DFT results

AgCu2MnSe4 (silver copper manganese selenide) (Ama2, No. 40) / MACE-MPA-0 (machine-learned potential) / shear modulus (VRH average) 12.49 GPa / isotropic Young's modulus in the Voigt–Reuss–Hill (VRH) scheme 34.81 GPa / max. Γ phonon freq. (computed cell) 238.8 cm^-1 / E − E(I-42m ordering) 11.48 meV per atom / Poisson's ratio (Voigt–Reuss–Hill average) 0.394 / isotropic aggregate VP 3.622 km/s